First-principles data

According to HSE06 on r2SCAN geometries, an O atom (bonded to 3 In; 3.54 Å from the defect) at interstitial H (charge -1; as a hydroxyl; nearest metals Zn at 2.6 Å, In at 2.6 Å, Ga at 2.6 Å, Zn at 2.6 Å and Ga at 2.7 Å) in non-crystalline In–Ga–Zn oxide with [In]:[Ga]:[Zn] = 5:1:3 (remark: such values missed their lab check; a learned potential made the glass; it may ionize in a larger cell; metals trap two of the electrons, and in HSE06 such forms are almost never as stable as charge +1; includes a lasting rearrangement of the glass) has a quadrupole coupling C_Q of ¹⁷O of 4.92 MHz.

At the LAK on r2SCAN geometries level, an O atom (bonded to 2 In and 2 Ga; 2.64 Å from the defect) at interstitial H (charge +1; as a hydroxyl; nearest metals Ga at 2.3 Å, Ga at 2.5 Å, Ga at 2.5 Å, Ga at 2.7 Å and Ga at 3.2 Å) in amorphous In-Ga-O with In:Ga = 1:5 (remark: such values missed their lab check; a learned potential made the glass) shows a quadrupole coupling C_Q of ¹⁷O of -2.61 MHz.

According to LAK on r2SCAN geometries, an O atom (neighbours Zn at 1.86 Å (which has 3 O), Ga at 1.90 Å (4 O), Ga at 1.90 Å (4 O); 3.92 Å from the defect) at an O vacancy (charge +2; the missing O was bonded to 2 Ga and 1 Zn; nearest metals Ga at 2.0 Å, Ga at 2.3 Å, Zn at 2.5 Å, Ga at 3.1 Å and Ga at 3.4 Å) in amorphous Ga-Zn-O with Ga:Zn = 2:1 (remark: such values missed their lab check; a learned potential made the glass; includes a lasting rearrangement of the glass) has a quadrupole coupling C_Q of ¹⁷O of 4.63 MHz and a field-gradient asymmetry η of 0.40.

At the r2SCAN level, an O atom (bonded to 2 In and 2 Zn; 3.32 Å from the defect) at an O vacancy (charge 0; the missing O was bonded to 2 In and 2 Zn; nearest metals Zn at 1.7 Å, In at 1.8 Å, In at 2.1 Å, Zn at 2.3 Å and Zn at 3.0 Å) in amorphous In-Zn-O with In:Zn = 1:1 (remark: such values missed their lab check; a learned potential made the glass) shows a quadrupole coupling C_Q of ¹⁷O of -1.39 MHz and a field-gradient asymmetry η of 0.80.

According to LAK on r2SCAN geometries, an O atom (bonded to 1 Ga and 3 Zn at 1.88 to 2.12 Å) in amorphous Ga-Zn oxide (Ga:Zn = 1:5) (defect-free, quenched sample 3) (remark: such values missed their lab check; a learned potential made the glass; the sign means little, as η is near 1) has a quadrupole coupling C_Q of ¹⁷O of -2.34 MHz.

At the LAK on r2SCAN geometries level, an O atom (bonded to 2 Ga and 1 Zn; to 1 In, 2 Ga and 1 Zn without the defect; 2.62 Å from the defect) at interstitial H (charge -1; as a hydroxyl; nearest metals Ga at 2.5 Å, Zn at 2.7 Å, In at 2.7 Å, Ga at 3.0 Å and In at 3.0 Å) in non-crystalline In–Ga–Zn oxide with [In]:[Ga]:[Zn] = 1:4:1 (remark: such values missed their lab check; a learned potential made the glass; it may ionize in a larger cell; metals trap two of the electrons, and in HSE06 such forms are almost never as stable as charge +1; includes a lasting rearrangement of the glass) shows a quadrupole coupling C_Q of ¹⁷O of 5.22 MHz.

According to HSE06 on r2SCAN geometries, an O atom (bonded to 4 Zn; 3.14 Å from the defect) at an O vacancy (charge 0; the missing O was bonded to 2 In and 2 Zn; nearest metals Zn at 1.7 Å, In at 1.9 Å, In at 2.3 Å, Zn at 2.3 Å and Zn at 2.9 Å) in amorphous In-Zn-O with In:Zn = 1:5 (remark: such values missed their lab check; a learned potential made the glass; it may ionize in a larger cell) has a quadrupole coupling C_Q of ¹⁷O of 4.15 MHz.

At the LAK on r2SCAN geometries level, an O atom (neighbours Ga at 1.89 Å (which has 4 O), In at 2.22 Å (6 O), Zn at 2.25 Å (5 O), In at 2.46 Å (6 O), In at 2.54 Å (4 O); 3.01 Å from the defect) at an O vacancy (charge 0; the missing O was bonded to 1 In, 1 Ga and 1 Zn; nearest metals In at 1.8 Å, Ga at 2.5 Å, Zn at 2.6 Å, Zn at 2.7 Å and In at 3.3 Å) in non-crystalline In–Ga–Zn oxide with [In]:[Ga]:[Zn] = 3:2:1 (remark: such values missed their lab check; a learned potential made the glass; it may ionize in a larger cell) shows a quadrupole coupling C_Q of ¹⁷O of 3.40 MHz and a field-gradient asymmetry η of 0.21.

At the HSE06 on r2SCAN geometries level, an O atom (bonded to 2 In and 2 Zn; 3.86 Å from the defect) at an O vacancy with one H 3.8 Å away (charge -1; as H on metal; the missing O was bonded to 3 In and 1 Zn; the metals nearest to the vacant site are Zn at 1.8 Å, In at 1.8 Å, In at 2.2 Å, Zn at 2.9 Å and In at 3.2 Å) in amorphous In-Zn-O with In:Zn = 2:1 (remark: such values missed their lab check; a learned potential made the glass; it may ionize in a larger cell; metals trap two of the electrons, and in HSE06 such forms are almost never as stable as charge +1) shows a quadrupole coupling C_Q of ¹⁷O of 2.36 MHz.

According to HSE06 on r2SCAN geometries, an O atom (bonded to 3 In and 1 Zn; to 2 In and 1 Zn without the defect; 2.52 Å from the defect) at an O vacancy with one H 2.3 Å away (charge -1; as H on metal; the missing O was bonded to 1 In and 2 Ga; the metals nearest to the vacant site are Ga at 1.7 Å, In at 1.7 Å, Ga at 2.2 Å, Zn at 3.2 Å and In at 3.2 Å) in non-crystalline In–Ga–Zn oxide with [In]:[Ga]:[Zn] = 2:1:1 (remark: such values missed their lab check; a learned potential made the glass; it may ionize in a larger cell; metals trap two of the electrons, and in HSE06 such forms are almost never as stable as charge +1; the sign means little, as η is near 1) has a quadrupole coupling C_Q of ¹⁷O of -3.86 MHz.

According to r2SCAN with semicore states, an O atom (bonded to 1 In and 2 Ga at 1.84 to 2.15 Å) in amorphous In-Ga oxide (In:Ga = 3:1) (defect-free, quenched sample 6) (remark: such values missed their lab check; a learned potential made the glass) has a quadrupole coupling C_Q of ¹⁷O of 4.29 MHz.

At the HSE06 on r2SCAN geometries level, an O atom (bonded to 1 Ga and 2 Zn; 2.86 Å from the defect) at an O vacancy (charge 0; the missing O was bonded to 1 Ga and 3 Zn; nearest metals Ga at 1.4 Å, Zn at 1.6 Å, Zn at 2.2 Å, Zn at 2.3 Å and Zn at 3.2 Å) in amorphous Ga-Zn-O with Ga:Zn = 1:2 (remark: such values missed their lab check; a learned potential made the glass) shows a quadrupole coupling C_Q of ¹⁷O of 3.33 MHz.